Crystal, Symmetry, System, Method, Workfunction [eV]
CaCo2Sn2, I4/mmm, "(100) surface, 4.2 Å film", PBEsol, 4.03